Simulation summary

* CsBaPuCl6 [P-31c]: r2SCAN+rVV10 local magnetic moment on Pu 4.71 μB
* orthorhombic Gd3NiSi2 [Pnma, #62]: r²SCAN local magnetic moment on Ni -0.22 μB
* monoclinic Na2ScNpS4 [P2/m, #10]: r²SCAN local magnetic moment on Sc 0.05 μB, local magnetic moment on Np 3.59 μB
* Na2NiV2O4F6·2H2O [P21/c]: r2SCAN+U local magnetic moment on Ni 1.70 μB, local magnetic moment on V 0.03 μB
* trigonal KPu2I6 [P-31m, #162]: r2SCAN+U local magnetic moment on Pu 5.31 μB, local magnetic moment on I -0.04 μB
* tetragonal K2MgCrF6 [I4/mmm, #139]: r2SCAN+U local magnetic moment on Cr 3.12 μB
* RbCo2MnBr8 [R-3]: r2SCAN+U+rVV10 local magnetic moment on Co 2.61 μB, local magnetic moment on Mn -4.34 μB
* orthorhombic SrRhO3 [Cmcm, #63]: r²SCAN local magnetic moment on Rh 0.49 μB
* cubic Sr2Ca6IrPd [Fm-3m, #225]: r²SCAN local magnetic moment on Sr 0.13 μB, local magnetic moment on Ir 0.14 μB, local magnetic moment on Pd 0.06 μB
* trigonal AgMnTeO6 [P-31c, #163]: r²SCAN local magnetic moment on Ag -0.46 μB, local magnetic moment on Mn 2.45 μB, local magnetic moment on O -0.06 μB
* cubic TiCrRhGa [F-43m, #216]: r²SCAN local magnetic moment on Ti -0.09 μB, local magnetic moment on Cr 3.36 μB, local magnetic moment on Rh 0.35 μB, local magnetic moment on Ga -0.05 μB
* NbNi14Al [P4/mmm]: r²SCAN local magnetic moment on Nb -0.13 μB
* tetragonal CrNi5Cu2 [I4/mmm, #139]: r²SCAN local magnetic moment on Cr 2.32 μB
* trigonal Sr3Ni2PuO9 [P-3m1, #164]: r2SCAN+U local magnetic moment on Ni 1.42 μB, local magnetic moment on Pu 1.65 μB
* NiPd3Pt12 [P4/mmm]: r²SCAN local magnetic moment on Ni 1.11 μB
* tetragonal BaLaZn2 [P4/mmm, #123]: r²SCAN local magnetic moment on La 0.11 μB
* cubic ZrTaV4 [F-43m, #216]: r²SCAN local magnetic moment on Zr 0.10 μB, local magnetic moment on V 0.27 μB
* Ag2Pb2NpO6 [C2/m]: r²SCAN local magnetic moment on Np 0.87 μB
* tetragonal Pu3O4Te [P4/mmm, #123]: r²SCAN local magnetic moment on O -0.05 μB, local magnetic moment on Te -0.10 μB
* CsRbIrF6 [P312]: r²SCAN local magnetic moment on Ir 0.52 μB, local magnetic moment on F 0.04 μB
* tetragonal Zr5CoZn4 [P4/mmm, #123]: r²SCAN local magnetic moment on Co 1.65 μB
* Ti3SeBr7 [P3]: r2SCAN+U+rVV10 local magnetic moment on Ti 0.88 μB, local magnetic moment on Se -0.03 μB
* triclinic Fe2Co13 [P-1, #2]: r²SCAN local magnetic moment on Fe 2.91 μB
* rhombohedral Li3Ce3TiS8 [R-3m, #166]: r²SCAN local magnetic moment on Ce 0.95 μB, local magnetic moment on Ti 0.09 μB